Simulation summary

- AuCd-type PtMo: HSEsol DOS near E_F (about ±0.2 eV) 0.439 states/eV per atom, avg. Fermi velocity v_F 5.610 10⁵ m/s
- SnCoFe2 (space group No. 216), In_{Sn}, 1 in 8: MACE-MPA-0 (machine-learned potential) substitution energy 0.30 eV
- TaBa2Li3N4 (space group No. 15), (001)-oriented surface, 19.2 Å film: BEEF-vdW (remark: doubtful: it includes the strain energy of another functional's geometry) surface energy per unit area 0.89 J/m2
- Al3Ru4Mo (space group No. 139): r²SCAN a-axis length 4.257 Å, cell length c 12.04 Å
- Ti2Ag3LiK4S8 (space group No. 1): r²SCAN formation energy from the elements -1.16 eV atom⁻¹
- In3Pd12Pt (space group No. 123): r²SCAN DOS near E_F (about ±0.4 eV) 0.890 states/eV per atom
- Pt2Cu3Al4 (space group P2/m), neutral Cu vacancy (next to 5 Al, 2 Cu and 3 Pt), 36-atom cell, from the pure elements: GGA-PBEsol formation energy E_f 0.42 eV
- Ni7PdGeSi7 (space group No. 6), neutral Vac_{Si} (site 3 of 7), 32-atom cell: HSE12 DOS near E_F (about ±0.4 eV) 0.201 states/eV per atom
- Si5Ge3Sn2 (space group Imm2), neutral Sn vacancy (next to 2 Ge and 2 Si), 30-atom cell: GGA-PBEsol calculated occupied-unoccupied gap 0.000 eV
- GaZnPdRh (space group No. 99), (110)-oriented surface, 10.7 Å film: LDA calculated bandgap 0.00 eV
- Ti2CoNi2Si4 (space group P3m1): LDA DOS near E_F (about ±0.4 eV) 0.368 states/eV per atom
- Cr3N2 (space group No. 167), (0001)-oriented surface, 7.1 Å film: r²SCAN ⟨d_NN⟩ 1.853 Å, film thickness measured between the outermost atomic centers 6.560 Å, minimum distance between any two atoms 1.799 Å
- AgTi4C3 (space group No. 194), Cu_{Ag}, 25% Cu: GGA-PBEsol DOS near E_F (about ±0.4 eV) 0.464 states/eV per atom
- Ni5Pt7Co3Mn (space group No. 44): optPBE-vdW DOS near E_F (about ±0.4 eV) 1.356 states/eV per atom, spin polarisation near the Fermi level -30.02 %, largest local magnetic moment (spin contribution) 3.293 μB
- HfW2TiSi4 (space group Pm), Mo substituting for Ti, 1 in 4: HSE DOS near E_F (about ±0.4 eV) 0.256 states/eV per atom
- Ca3MnGa3Ge2 (space group P-62m), (10-10) surface, 6.0 Å film: GGA-PBEsol calculated bandgap 0.00 eV
- PbRu17B18 (space group No. 160): GGA-PBEsol DOS near E_F (about ±0.4 eV) 0.325 states/eV per atom
- NiBa3O4 (space group No. 167), Sn_{Ni}, 1 in 4: r²SCAN total magnetization of the cell 6 μB, largest local magnetic moment (spin contribution) 1.405 μB
- Ge4C (space group No. 12), (110)-oriented surface, 7.2 Å film: BEEF-vdW work function Φ 4.44 eV
- LiZn7Ag6 (space group Amm2): r²SCAN mean bond length at the Zn site for 14-fold coordination 2.883 Å
- Ni4MoTa5Ru6 (space group No. 42): MACE-MPA-0 (machine-learned potential) formation energy from the elements -0.07 eV atom⁻¹
- Co9Nb2Ta (space group No. 166), (0001)-oriented surface, 12.3 Å film: HSE (remark: doubtful: it includes the strain energy of another functional's geometry) surface energy per unit area 0.26 J/m2
- VHfS2Se2 (space group No. 8): HSEsol magnetic moment 0.19 μ_B/atom
- Ni3Mn2Ge (space group No. 166), Al_{Ge}, 1 in 4: GAM DOS near E_F (about ±0.4 eV) 0.649 states/eV per atom, spin polarisation near the Fermi level -29.85 %, total magnetization of the cell 36.32 μB, largest local magnetic moment (spin contribution) 3.920 μB
- LuLiTe2 (space group No. 164): GGA-PBEsol formation energy from the elements -1.25 eV atom⁻¹
- Sc6Ga2N (space group Fm-3m), Zn substituting for Ga, 1 in 8: HSE substitution energy 0.72 eV
- GaAlCu2O4 (space group No. 10): HSE a-axis length 5.063 Å, unit cell dimension b 2.916 Å, cell length c 5.921 Å, D_calc 5.703 g cm⁻³, ⟨d_NN⟩ 1.879 Å, mean bond length at the Ga site for 6-fold coordination 1.979 Å
- Al4NiPtRu2 (space group No. 166), (11-20)-oriented surface, 10.5 Å film: r²SCAN (remark: doubtful) DOS near E_F (about ±0.2 eV) 0.353 states/eV per atom
- AgSc4Mg, slab model of the (101) surface, about 13 Å thick: r²SCAN DOS near E_F (about ±0.2 eV) 1.558 states/eV per atom
- V4Cr2Mn3 (space group P-3m1), (10-11) surface, 12.6 Å film: HSEsol calculated bandgap 0.00 eV
- CrInBF6 (space group No. 1), O_{F} (site 4 of 6), 8.33% O: r²SCAN total magnetization of the cell 7 μB, largest local magnetic moment (spin contribution) 3.062 μB
- CaRu4Ge6 (space group I-42m): GGA-PBEsol formation energy from the elements -0.35 eV atom⁻¹